DFT results

crystal	space group	theory	lattice vibrational free energy at 50 K [meV per atom]	lattice vibrational free energy at 100 K [meV per atom]	lattice vibrational free energy at 200 K [meV per atom]	lattice vibrational free energy at 298 K [meV per atom]	lattice vibrational free energy at 600 K [meV per atom]	lattice vibrational free energy at 1000 K [meV per atom]
MgPdO3	R3c	r²SCAN	76	75	70	58	-12	-160
In(TeO3)Cl	P21/c	r²SCAN+rVV10	55	53	39	18	-87	-282
BiTiSbO6	P-31c	r²SCAN	65	63	53	35	-55	-229
Rb2Cd(SeO3)2	R-3m, no. 166	r²SCAN	53	49	32	6	-111	-323
LaAgTe2	P2_1/c, no. 14	r²SCAN+rVV10	16	8	-23	-66	-243	-537
Mn3Ni5	Cmmm, no. 65	r²SCAN	38	37	23	0.0	-113	-323
Cd3BeSe4	P-43m, no. 215	r²SCAN+rVV10	30	24	1	-33	-180	-434
BeCN2	I-4m2	r²SCAN	131	130	127	119	69	-44
RbEr(SeO3)Cl2	P2_1/c, no. 14	r²SCAN	46	41	21	-8	-137	-366
orthorhombic Y2W3O12	Pbcn	r²SCAN	67	64	49	27	-77	-269
CeB2O4Cl	P-1, no. 2	r²SCAN+U	98	96	87	71	-9	-164
V3Al	Pm-3n	r²SCAN	41	39	26	3	-108	-314
NiIn2S4	Imma	r²SCAN	37	33	17	-10	-133	-356
Zr3Te	I-4	r²SCAN	26	22	1	-31	-174	-423
Fe4OF6	P42/nmc	r²SCAN+U	48	46	34	14	-90	-286
CaYRh2Zn	Imm2, no. 44	r²SCAN	24	19	-3	-38	-187	-444
Bi2MgO4	C2/m, no. 12	r²SCAN	53	51	37	16	-88	-283
HoPdZn	P-62m, no. 189	r²SCAN	19	13	-15	-54	-218	-496
EuTaO4 (europium orthotantalate)	C2/c, no. 15	r²SCAN	65	63	53	35	-55	-231
Cu2GaAlO4	P-3m1, no. 164	r²SCAN	71	70	61	46	-36	-200
Ca2Nb2O7 (calcium pyroniobate)	C2/m, no. 12	r²SCAN	66	65	55	37	-53	-227
AgCoF5	C2/c	r²SCAN+U	48	45	31	8	-103	-307
Sr2ScGaS5	Cmc2_1, no. 36	r²SCAN	36	33	16	-11	-135	-359
Sm3NiGaS7	P6_3, no. 173	r²SCAN	36	32	15	-12	-138	-364